DFT results

| formula | space group | theory | result |
|---|---|---|---|
| Ge1 In1 Pt2 Sr1 | P4/nmm | r²SCAN | Ge 4s orbital occupancy per atom 1.5; occupied Ge 4s band center relative to the Fermi level -9.26 eV; Ge 4p orbital occupancy per atom 3.0; occupied Ge 4p band center relative to the Fermi level -3.92 eV |
| Ti4NbC3N2 | R-3m | r²SCAN | N 2p orbital occupancy per atom 4.2; occupied N 2p band center relative to the Fermi level -4.98 eV |
| Al1 Cr1 Ni1 Ru1 | F-43m | r²SCAN | Al 3p orbital occupancy per atom 2.4; occupied Al 3p band center relative to the Fermi level -3.90 eV |
| Na2ThGeSe4 | P2/m | r²SCAN+rVV10 | Th 6d orbital occupancy per atom 2.3; Th 5f orbital occupancy per atom 0.6; occupied Th 5f band centre relative to the VBM -1.60 eV; Ge 4s orbital occupancy per atom 1.9; occupied Ge 4s band centre relative to the VBM -6.29 eV; Ge 4p orbital occupancy per atom 1.8 |
| Rh1 Zn3 | I4/mmm | r²SCAN | Rh 4d orbital occupancy per atom 8.9; occupied Rh 4d band center relative to the Fermi level -2.31 eV; Zn 3d orbital occupancy per atom 10; occupied Zn 3d band center relative to the Fermi level -7.44 eV |
| LaPdCd | P-62m | r²SCAN | La 5d orbital occupancy per atom 2.3; occupied La 5d band center relative to the Fermi level -2.06 eV; La 4f orbital occupancy per atom 0.2; occupied La 4f band center relative to the Fermi level -1.81 eV; Pd 4d orbital occupancy per atom 9.4; occupied Pd 4d band center relative to the Fermi level -3.17 eV |
| UCo4B4 | P42/nmc | r²SCAN | U 6d orbital occupancy per atom 3.0; occupied U 6d band center relative to the Fermi level -4.43 eV; U 5f orbital occupancy per atom 2.8; occupied U 5f band center relative to the Fermi level -1.21 eV; Co 3d orbital occupancy per atom 7.8; occupied Co 3d band center relative to the Fermi level -2.67 eV |
| KPaUO6 | Imma | r²SCAN | K 3p orbital occupancy per atom 6.0; occupied K 3p band centre relative to the VBM -12.86 eV; Pa 6d orbital occupancy per atom 1.5; occupied Pa 6d band centre relative to the VBM -2.90 eV; Pa 5f orbital occupancy per atom 1.5; occupied Pa 5f band centre relative to the VBM -1.64 eV |